{"compound": "Li2CaGeCl6", "space_group": "C2/c", "method": "r2SCAN+rVV10 shifted to the HSE06 gap", "589 nm refractive index along an indicatrix axis inclined at 8° to a": 1.82, "refractive index for 589 nm light polarised parallel to the b-axis": 1.83, "RI at 589 nm (close to the ab-plane normal)": 1.87}